Relaxed structures from a DFT study of interstitial Be at the threading edge (a-type) dislocation in GaN (P63mc)

They can include metastable forms and reference structures, such as a clean host or a free molecule. Learned potentials proposed many of the starting structures, and made any amorphous part.

The defect in the dipole's cell (BeGa340N340, charge -1, net moment 1 μB), relaxed in r2SCAN:
681
Lattice="27.1054 0 -0.0001 1.511 27.6512 -0.0001 0 0 10.3674" pbc="T T T"
Ga 19.519 1.523 0.004
Ga 16.196 1.587 0.002
Ga 22.851 1.581 0.002
Ga 12.819 1.766 0.003
Ga 26.248 1.757 0.003
Ga 2.556 1.942 0.002
Ga 9.424 1.951 0.002
Ga 5.994 2.128 -0.001
Ga 17.885 4.278 0
Ga 21.157 4.267 0
Ga 4.119 4.737 0.003
Ga 7.867 4.753 0.003
Ga 14.915 9.941 0
Ga 27.189 10.038 0.001
Ga 11.899 10.122 0.002
Ga 10.528 13.113 0.001
Ga 4.452 13.255 0
Ga 7.515 13.275 0.001
Ga 12.078 15.851 0.001
Ga 2.9 15.96 0.001
Ga 5.971 16.043 0.003
Ga 9.046 16.002 0.004
Ga 1.3 18.672 -0.001
Ga 10.614 18.736 0.003
Ga 4.392 18.786 0.003
Ga 7.508 18.806 0.004
Ga 15.382 21.303 0.001
Ga 26.688 21.355 0.002
Ga 2.727 21.494 0.002
Ga 9.096 21.541 0.003
Ga 12.262 21.45 0.002
Ga 5.91 21.558 0.003
Ga 21.029 23.502 0.04
Ga 17.446 23.893 0.001
Ga 24.629 23.936 0
Ga 14.091 24.093 0.001
Ga 27.999 24.122 0.001
Ga 10.785 24.236 0.001
Ga 4.218 24.254 0.001
Ga 7.505 24.292 0.002
Ga 19.349 26.43 0.004
Ga 22.711 26.436 0.003
Ga 15.926 26.66 0.005
Ga 26.157 26.674 0.005
Ga 12.54 26.848 0.003
Ga 2.456 26.855 0.003
Ga 5.838 27.004 0.001
Ga 9.17 27.001 0.001
Ga 20.993 20.621 0.165
N 19.572 18.067 1.756
N 17.977 9.813 1.944
N 21.075 9.78 1.942
N 14.907 9.947 1.947
N 24.165 9.858 1.943
N 27.207 10.048 1.944
N 11.879 10.135 1.947
N 3.034 10.368 1.926
N 8.942 10.409 1.927
N 5.987 10.642 1.903
N 19.524 12.562 1.929
N 22.571 12.587 1.928
N 16.5 12.7 1.937
N 25.581 12.77 1.937
N 13.506 12.905 1.944
N 1.436 13.057 1.937
N 10.531 13.124 1.94
N 4.438 13.283 1.931
N 7.526 13.304 1.932
N 21.035 15.29 1.892
N 18.039 15.421 1.919
N 24.026 15.47 1.924
N 15.074 15.675 1.939
N 26.979 15.773 1.936
N 12.081 15.869 1.943
N 2.89 15.98 1.94
N 9.055 16.021 1.943
N 5.971 16.058 1.942
N 22.482 18.113 1.896
N 16.673 18.437 1.928
N 25.376 18.49 1.927
N 13.668 18.613 1.943
N 1.299 18.689 1.941
N 4.391 18.795 1.947
N 7.509 18.815 1.948
N 10.613 18.75 1.947
N 18.505 21.134 1.944
N 23.543 21.17 1.947
N 19.52 1.512 1.97
N 16.194 1.572 1.969
N 22.854 1.561 1.969
N 12.816 1.743 1.968
N 26.252 1.728 1.967
N 2.562 1.916 1.969
N 9.418 1.929 1.97
N 5.994 2.094 1.976
N 17.884 4.267 1.963
N 21.161 4.254 1.963
N 24.466 4.329 1.963
N 14.591 4.362 1.964
N 0.727 4.495 1.966
N 11.245 4.531 1.967
N 4.166 4.708 1.974
N 7.818 4.726 1.975
N 19.523 7.004 1.954
N 22.728 7.027 1.954
N 16.326 7.067 1.956
N 25.949 7.141 1.955
N 13.125 7.204 1.958
N 2.089 7.357 1.954
N 9.895 7.406 1.956
N 5.211 7.791 1.953
N 6.78 7.801 1.955
N 15.424 21.305 1.956
N 26.64 21.347 1.955
N 2.713 21.488 1.954
N 9.1 21.54 1.955
N 12.276 21.451 1.955
N 5.908 21.554 1.955
N 21.032 23.608 2.018
N 17.471 23.877 1.972
N 24.601 23.902 1.97
N 14.101 24.071 1.963
N 27.989 24.092 1.962
N 4.214 24.233 1.962
N 10.789 24.219 1.962
N 7.505 24.277 1.962
N 19.346 26.433 1.977
N 22.717 26.435 1.977
N 15.926 26.633 1.97
N 26.156 26.638 1.969
N 2.454 26.823 1.966
N 12.541 26.821 1.967
N 5.834 26.978 1.968
N 9.174 26.977 1.969
Ga 19.805 19.831 2.406
Ga 22.203 19.922 2.449
Ga 21 17.091 2.516
Ga 18.074 17.257 2.527
Ga 17.85 0.645 2.595
Ga 21.19 0.646 2.595
Ga 14.47 0.818 2.597
Ga 24.587 0.821 2.597
Ga 0.891 1.006 2.597
Ga 11.081 1.006 2.597
Ga 4.308 1.178 2.594
Ga 7.678 1.178 2.594
Ga 16.221 3.422 2.594
Ga 19.52 3.362 2.595
Ga 22.825 3.41 2.594
Ga 12.884 3.583 2.595
Ga 26.181 3.564 2.595
Ga 2.48 3.755 2.599
Ga 9.5 3.77 2.599
Ga 5.994 3.971 2.6
Ga 17.911 6.113 2.594
Ga 21.132 6.099 2.593
Ga 14.691 6.208 2.593
Ga 24.367 6.172 2.593
Ga 0.522 6.332 2.592
Ga 11.453 6.372 2.593
Ga 3.814 6.53 2.595
Ga 8.177 6.551 2.596
Ga 19.519 8.847 2.592
Ga 16.405 8.912 2.594
Ga 22.644 8.868 2.593
Ga 25.749 8.979 2.595
Ga 13.328 9.05 2.596
Ga 1.696 9.183 2.598
Ga 10.293 9.239 2.599
Ga 4.609 9.547 2.592
Ga 7.378 9.563 2.592
Ga 21.054 11.615 2.585
Ga 17.98 11.652 2.588
Ga 24.123 11.694 2.589
Ga 14.948 11.795 2.592
Ga 27.147 11.892 2.592
Ga 11.948 11.989 2.593
Ga 3.005 12.189 2.593
Ga 8.973 12.231 2.594
Ga 5.987 12.398 2.594
Ga 19.51 14.386 2.573
Ga 22.564 14.409 2.576
Ga 16.501 14.54 2.585
Ga 25.579 14.604 2.586
Ga 13.524 14.757 2.59
Ga 1.438 14.889 2.591
Ga 10.528 14.958 2.594
Ga 4.447 15.088 2.595
Ga 7.507 15.108 2.596
Ga 24.014 17.289 2.576
Ga 15.126 17.523 2.583
Ga 26.945 17.61 2.584
Ga 12.107 17.707 2.591
Ga 2.87 17.802 2.593
Ga 9.049 17.844 2.595
Ga 5.955 17.879 2.595
Ga 16.906 20.247 2.602
Ga 25.149 20.302 2.601
Ga 13.81 20.442 2.592
Ga 1.16 20.511 2.594
Ga 4.326 20.622 2.594
Ga 7.502 20.643 2.594
Ga 10.669 20.58 2.593
Ga 19.113 22.881 2.591
Ga 22.947 22.925 2.59
Ga 15.723 23.117 2.586
Ga 26.354 23.159 2.587
Ga 2.584 23.314 2.591
Ga 12.409 23.279 2.59
Ga 5.87 23.386 2.592
Ga 9.135 23.373 2.592
Ga 21.029 25.507 2.596
Ga 17.586 25.703 2.596
Ga 24.486 25.725 2.597
Ga 14.19 25.898 2.595
Ga 27.9 25.917 2.595
Ga 4.175 26.069 2.593
Ga 7.505 26.117 2.593
Ga 10.828 26.057 2.593
N 21.032 17.029 4.449
N 20.224 19.869 4.406
N 21.814 19.891 4.422
N 17.914 6.116 4.548
N 21.126 6.104 4.547
N 14.714 6.208 4.547
N 24.343 6.176 4.546
N 0.442 6.323 4.543
N 11.537 6.359 4.544
N 3.557 6.489 4.523
N 8.438 6.508 4.524
N 19.516 8.838 4.537
N 16.406 8.9 4.538
N 22.639 8.86 4.537
N 13.344 9.034 4.539
N 25.735 8.967 4.536
N 1.658 9.163 4.533
N 10.334 9.215 4.535
N 4.537 9.532 4.504
N 7.452 9.547 4.505
N 17.97 11.631 4.528
N 21.054 11.597 4.526
N 24.133 11.676 4.528
N 14.94 11.776 4.534
N 27.154 11.876 4.532
N 11.942 11.967 4.537
N 3.002 12.184 4.524
N 8.978 12.224 4.526
N 5.988 12.362 4.514
N 19.501 14.358 4.51
N 22.58 14.38 4.511
N 16.492 14.525 4.525
N 25.588 14.595 4.524
N 13.511 14.735 4.534
N 1.446 14.879 4.53
N 10.519 14.945 4.534
N 4.454 15.071 4.529
N 7.499 15.091 4.531
N 18.079 17.252 4.472
N 23.99 17.295 4.505
N 15.134 17.506 4.531
N 26.931 17.602 4.528
N 12.108 17.695 4.538
N 2.865 17.794 4.536
N 9.044 17.835 4.539
N 5.951 17.873 4.538
N 17.088 20.24 4.55
N 24.973 20.296 4.547
N 13.868 20.439 4.547
N 28.209 20.511 4.547
N 4.308 20.624 4.547
N 7.5 20.645 4.547
N 10.683 20.579 4.547
N 17.845 0.675 4.565
N 21.195 0.677 4.564
N 14.469 0.843 4.561
N 24.587 0.849 4.56
N 0.889 1.034 4.56
N 11.082 1.03 4.561
N 4.313 1.21 4.564
N 7.673 1.209 4.565
N 16.22 3.44 4.557
N 19.519 3.379 4.557
N 22.825 3.43 4.556
N 12.891 3.598 4.556
N 26.174 3.584 4.556
N 2.467 3.769 4.563
N 9.513 3.78 4.564
N 5.994 4.03 4.576
N 19.184 22.922 4.566
N 22.883 22.954 4.561
N 15.752 23.127 4.552
N 26.326 23.171 4.552
N 2.573 23.329 4.553
N 12.418 23.291 4.553
N 5.867 23.399 4.552
N 9.136 23.384 4.553
N 21.03 25.556 4.578
N 17.594 25.729 4.564
N 24.478 25.751 4.563
N 14.194 25.92 4.559
N 27.894 25.943 4.558
N 4.176 26.095 4.558
N 7.504 26.137 4.557
N 10.825 26.08 4.559
Ga 4.882 7.71 5.088
Ga 7.109 7.723 5.089
Ga 19.64 18.102 5.147
Ga 19.519 1.533 5.187
Ga 16.192 1.596 5.187
Ga 22.855 1.588 5.187
Ga 12.821 1.763 5.187
Ga 26.246 1.753 5.187
Ga 2.555 1.938 5.186
Ga 9.426 1.947 5.186
Ga 5.994 2.125 5.183
Ga 17.884 4.281 5.184
Ga 21.159 4.27 5.184
Ga 24.458 4.348 5.183
Ga 14.598 4.376 5.183
Ga 0.705 4.509 5.181
Ga 11.267 4.541 5.18
Ga 4.119 4.735 5.187
Ga 7.868 4.751 5.187
Ga 19.522 7.011 5.183
Ga 22.714 7.034 5.182
Ga 16.338 7.071 5.182
Ga 25.903 7.145 5.181
Ga 13.172 7.204 5.181
Ga 1.94 7.35 5.181
Ga 10.045 7.396 5.182
Ga 17.976 9.811 5.183
Ga 21.071 9.779 5.182
Ga 14.915 9.942 5.184
Ga 24.158 9.855 5.184
Ga 27.188 10.043 5.184
Ga 11.898 10.123 5.185
Ga 3.009 10.369 5.181
Ga 8.969 10.407 5.181
Ga 5.989 10.567 5.17
Ga 19.518 12.558 5.177
Ga 22.572 12.579 5.179
Ga 16.499 12.698 5.18
Ga 25.582 12.766 5.18
Ga 13.503 12.89 5.183
Ga 1.441 13.051 5.183
Ga 10.528 13.114 5.185
Ga 4.45 13.257 5.184
Ga 7.514 13.277 5.185
Ga 21.032 15.285 5.174
Ga 18.053 15.441 5.169
Ga 24.012 15.473 5.173
Ga 15.077 15.658 5.18
Ga 26.98 15.762 5.181
Ga 12.079 15.853 5.186
Ga 2.896 15.964 5.186
Ga 5.969 16.045 5.187
Ga 9.046 16.004 5.188
Ga 22.401 18.121 5.155
Ga 16.729 18.396 5.183
Ga 25.333 18.467 5.187
Ga 13.693 18.593 5.187
Ga 1.278 18.674 5.187
Ga 10.619 18.737 5.188
Ga 4.382 18.787 5.187
Ga 7.506 18.807 5.188
Ga 18.824 21.087 5.179
Ga 23.233 21.127 5.171
Ga 15.538 21.283 5.176
Ga 26.532 21.333 5.177
Ga 12.316 21.444 5.183
Ga 2.674 21.487 5.183
Ga 9.109 21.539 5.186
Ga 5.898 21.555 5.185
Ga 21.027 23.671 5.201
Ga 17.503 23.879 5.187
Ga 24.567 23.906 5.187
Ga 14.123 24.075 5.185
Ga 27.967 24.102 5.185
Ga 4.206 24.246 5.185
Ga 10.797 24.228 5.185
Ga 7.505 24.287 5.185
Ga 19.344 26.466 5.194
Ga 22.717 26.47 5.194
Ga 15.934 26.651 5.189
Ga 26.146 26.661 5.189
Ga 2.448 26.846 5.187
Ga 12.546 26.839 5.187
Ga 5.836 26.999 5.185
Ga 9.172 26.996 5.185
N 19.564 18.127 7.041
N 17.884 4.267 7.147
N 21.161 4.254 7.146
N 24.466 4.329 7.147
N 14.592 4.362 7.148
N 0.726 4.495 7.149
N 19.524 7.005 7.138
N 22.728 7.028 7.138
N 16.326 7.068 7.14
N 25.948 7.142 7.14
N 13.125 7.205 7.142
N 2.088 7.357 7.137
N 9.895 7.406 7.139
N 5.21 7.791 7.137
N 6.779 7.801 7.138
N 17.978 9.816 7.128
N 21.075 9.783 7.126
N 14.908 9.949 7.131
N 24.164 9.861 7.128
N 27.207 10.049 7.127
N 11.879 10.135 7.13
N 3.034 10.368 7.109
N 8.942 10.409 7.11
N 5.987 10.642 7.087
N 19.525 12.57 7.112
N 22.568 12.595 7.114
N 16.503 12.706 7.121
N 25.579 12.773 7.119
N 13.507 12.906 7.127
N 1.435 13.058 7.12
N 10.532 13.125 7.124
N 4.438 13.283 7.115
N 7.526 13.304 7.116
N 21.032 15.324 7.097
N 18.043 15.445 7.102
N 24.022 15.477 7.102
N 15.074 15.675 7.122
N 26.978 15.774 7.12
N 12.082 15.869 7.127
N 2.889 15.98 7.123
N 9.055 16.021 7.126
N 5.97 16.058 7.125
N 22.471 18.146 7.064
N 16.682 18.422 7.116
N 25.374 18.486 7.118
N 13.672 18.611 7.128
N 1.296 18.687 7.126
N 10.614 18.75 7.131
N 4.39 18.794 7.13
N 7.509 18.814 7.132
N 18.568 21.109 7.096
N 23.48 21.148 7.086
N 15.435 21.305 7.113
N 26.625 21.347 7.116
N 2.707 21.487 7.131
N 9.101 21.539 7.136
N 12.281 21.45 7.131
N 5.906 21.553 7.136
N 17.469 23.87 7.146
N 24.601 23.893 7.145
N 14.102 24.068 7.143
N 27.988 24.089 7.143
N 4.213 24.232 7.144
N 10.79 24.218 7.144
N 7.505 24.276 7.145
N 2.454 26.822 7.149
N 12.541 26.821 7.149
N 19.52 1.51 7.153
N 16.196 1.571 7.155
N 22.853 1.56 7.154
N 12.816 1.743 7.152
N 26.251 1.727 7.151
N 2.561 1.916 7.153
N 9.419 1.929 7.153
N 5.994 2.094 7.16
N 11.245 4.531 7.151
N 4.166 4.708 7.158
N 7.818 4.726 7.159
N 21.033 23.591 7.179
N 19.348 26.428 7.167
N 22.715 26.43 7.167
N 15.927 26.63 7.153
N 26.154 26.635 7.151
N 5.834 26.977 7.151
N 9.174 26.976 7.152
Ga 16.918 20.25 7.743
Ga 25.128 20.309 7.749
Ga 17.852 0.639 7.783
Ga 21.188 0.64 7.783
Ga 14.47 0.816 7.78
Ga 24.587 0.819 7.78
Ga 0.89 1.006 7.78
Ga 11.081 1.006 7.78
Ga 4.308 1.178 7.777
Ga 7.678 1.178 7.777
Ga 16.222 3.421 7.779
Ga 19.519 3.36 7.779
Ga 22.824 3.408 7.779
Ga 12.885 3.583 7.779
Ga 26.181 3.564 7.779
Ga 2.48 3.755 7.783
Ga 9.5 3.77 7.783
Ga 5.994 3.971 7.783
Ga 17.911 6.113 7.777
Ga 21.132 6.099 7.777
Ga 14.692 6.208 7.777
Ga 24.366 6.172 7.777
Ga 0.522 6.332 7.776
Ga 11.454 6.373 7.777
Ga 3.814 6.53 7.778
Ga 8.177 6.551 7.779
Ga 19.519 8.849 7.776
Ga 16.406 8.914 7.778
Ga 22.644 8.87 7.777
Ga 25.748 8.981 7.779
Ga 13.329 9.051 7.78
Ga 1.695 9.183 7.781
Ga 10.293 9.239 7.782
Ga 4.609 9.547 7.776
Ga 7.378 9.563 7.776
Ga 21.053 11.619 7.771
Ga 17.982 11.656 7.774
Ga 24.121 11.699 7.774
Ga 14.951 11.798 7.776
Ga 27.145 11.893 7.775
Ga 11.948 11.989 7.777
Ga 3.005 12.19 7.777
Ga 8.974 12.231 7.778
Ga 5.987 12.398 7.778
Ga 19.508 14.397 7.762
Ga 22.562 14.421 7.765
Ga 16.506 14.548 7.77
Ga 25.575 14.608 7.768
Ga 13.525 14.756 7.775
Ga 1.437 14.89 7.775
Ga 10.529 14.958 7.778
Ga 4.447 15.088 7.779
Ga 7.507 15.108 7.78
Ga 21.007 17.131 7.781
Ga 18.079 17.268 7.808
Ga 23.995 17.3 7.758
Ga 15.127 17.521 7.778
Ga 26.943 17.609 7.776
Ga 12.109 17.707 7.777
Ga 2.869 17.803 7.777
Ga 9.049 17.844 7.779
Ga 5.955 17.879 7.778
Ga 19.857 19.888 7.831
Ga 22.145 19.955 7.759
Ga 13.816 20.445 7.766
Ga 1.152 20.513 7.765
Ga 4.324 20.622 7.772
Ga 7.502 20.643 7.775
Ga 10.67 20.581 7.772
Ga 19.095 22.862 7.787
Ga 22.962 22.901 7.783
Ga 15.718 23.112 7.77
Ga 26.358 23.154 7.769
Ga 2.584 23.313 7.772
Ga 12.408 23.278 7.772
Ga 5.871 23.385 7.774
Ga 9.135 23.372 7.774
Ga 21.029 25.479 7.796
Ga 17.584 25.696 7.779
Ga 24.487 25.718 7.778
Ga 14.19 25.897 7.776
Ga 27.9 25.916 7.776
Ga 4.175 26.069 7.776
Ga 7.504 26.117 7.776
Ga 10.827 26.057 7.776
N 14.466 0.849 9.743
N 24.591 0.858 9.742
N 0.892 1.041 9.743
N 11.079 1.036 9.744
N 4.314 1.214 9.748
N 7.672 1.213 9.748
N 16.223 3.434 9.741
N 19.519 3.372 9.741
N 22.822 3.425 9.74
N 12.891 3.6 9.74
N 26.174 3.587 9.739
N 2.468 3.772 9.746
N 9.512 3.783 9.747
N 17.915 6.114 9.731
N 21.125 6.102 9.731
N 14.715 6.206 9.731
N 24.342 6.175 9.73
N 0.441 6.324 9.726
N 11.537 6.36 9.728
N 3.557 6.489 9.707
N 8.438 6.508 9.708
N 19.517 8.838 9.721
N 16.408 8.899 9.722
N 22.638 8.86 9.72
N 13.345 9.032 9.722
N 25.732 8.968 9.72
N 1.659 9.161 9.716
N 10.334 9.215 9.719
N 4.538 9.531 9.688
N 7.453 9.546 9.688
N 17.973 11.633 9.713
N 21.053 11.6 9.71
N 24.126 11.682 9.713
N 14.941 11.774 9.718
N 27.157 11.869 9.715
N 11.942 11.965 9.721
N 3.004 12.181 9.708
N 8.978 12.222 9.71
N 5.99 12.36 9.698
N 19.5 14.363 9.69
N 22.564 14.404 9.697
N 16.492 14.521 9.707
N 25.601 14.576 9.707
N 13.509 14.73 9.719
N 1.454 14.872 9.713
N 10.518 14.942 9.718
N 4.458 15.067 9.713
N 7.5 15.089 9.714
N 20.921 17.142 9.697
N 24.028 17.249 9.686
N 18.13 17.254 9.723
N 15.127 17.497 9.719
N 26.961 17.587 9.715
N 12.1 17.69 9.723
N 2.881 17.787 9.719
N 9.042 17.832 9.722
N 5.957 17.869 9.721
N 22.493 19.852 9.692
N 16.793 20.245 9.687
N 25.26 20.303 9.696
N 13.768 20.439 9.721
N 1.202 20.51 9.72
N 4.339 20.623 9.726
N 7.499 20.644 9.728
N 10.651 20.578 9.727
N 19.016 22.881 9.739
N 23.05 22.938 9.738
N 15.689 23.14 9.74
N 26.387 23.185 9.739
N 2.596 23.336 9.736
N 12.394 23.297 9.737
N 5.872 23.401 9.736
N 9.13 23.387 9.736
N 17.575 25.738 9.746
N 24.499 25.769 9.744
N 14.182 25.933 9.741
N 27.907 25.957 9.74
N 4.181 26.102 9.741
N 7.504 26.141 9.741
N 10.82 26.086 9.742
N 17.851 0.654 9.751
N 21.189 0.657 9.751
N 5.994 4.032 9.759
N 19.556 19.69 9.755
N 21.03 25.462 9.774
Ga 4.883 7.709 10.271
Ga 7.109 7.723 10.274
Ga 21.008 15.352 10.33
Ga 18.054 15.457 10.348
Be 19.548 18.036 10.318
Ga 22.429 18.072 10.337
Ga 16.748 18.396 10.347
Ga 25.362 18.463 10.35
Ga 18.407 21.064 10.34
Ga 24.456 4.346 10.366
Ga 14.6 4.374 10.366
Ga 0.705 4.511 10.364
Ga 11.267 4.542 10.364
Ga 19.522 7.01 10.366
Ga 22.713 7.034 10.365
Ga 16.339 7.07 10.366
Ga 25.901 7.145 10.364
Ga 13.173 7.202 10.364
Ga 1.941 7.349 10.365
Ga 10.045 7.396 10.365
Ga 17.977 9.813 10.366
Ga 21.071 9.782 10.365
Ga 24.154 9.858 10.366
Ga 3.01 10.367 10.364
Ga 8.969 10.407 10.365
Ga 5.989 10.566 10.354
Ga 19.521 12.569 10.359
Ga 22.564 12.596 10.36
Ga 16.5 12.699 10.362
Ga 25.586 12.756 10.364
Ga 13.504 12.888 10.366
Ga 1.442 13.046 10.365
Ga 24.028 15.452 10.357
Ga 15.078 15.656 10.361
Ga 26.987 15.753 10.362
Ga 13.687 18.591 10.366
Ga 23.655 21.158 10.353
